| crystal | space group | functional | remark | mixing energy relative to MoNbS<sub>2</sub>Se<sub>2</sub> and WNbS<sub>2</sub>Se<sub>2</sub> in the P-6m2 structure [meV/atom] |
|---|---|---|---|---|
| ordered Mo<sub>0.5</sub>W<sub>0.5</sub>NbS<sub>2</sub>Se<sub>2</sub> | #25 | HSE06+D3(BJ) | doubtful: the cell and its end members may not have kept one structure | -1.552 |